| formula | functional | calculated band gap Eg of the top layer [eV] |
|---|---|---|
| vertical TeO2/BiTeCl heterostructure of monolayers | HSE06 with r²SCAN's spin-orbit shift | 3.67 |
| SiH on Bi2Te2S | HSE06 with r²SCAN's spin-orbit shift | 2.91 |